Computed values

At the r²SCAN ΔSCF on r²SCAN+rVV10 geometries level, a surface Co atom (bonded to 9 Co, and to O of the adsorbate; 0.1 Å above the adsorbate-free surface's top heavy atom; one of 3 alike) beside reacted MoO2Cl2 (split into ClMoO2 (on Co) and Cl (on Co)) on bare Co(0001) (coverage 1.19 per nm²) (remark: its lab check passed, but had no case like this; its calibration, in a metal, may not carry over; other products may be lower; about the mean of a spin-split line) shows a Co 2p3/2 BE (vs. EF, one-point calibration to experiment) of 778.27 eV.

At the RPBE ΔSCF on r²SCAN+rVV10 geometries level, a surface Co atom (bonded to 7 Si, and to C of the adsorbate; 1.2 Å below the adsorbate-free surface's top heavy atom) beside intact adsorbed W(CO)6 on bare CoSi2(111), ending in a Si-Co-Si trilayer (coverage 0.91 per nm²) (remark: its lab check passed, but had no case like this; partly dissociated, with a bond stretched by over 18%; its calibration, in a metal, may not carry over; at best metastable, as a reacted form is lower) shows a Co 2p3/2 BE (vs. EF, one-point calibration to experiment) of 778.63 eV.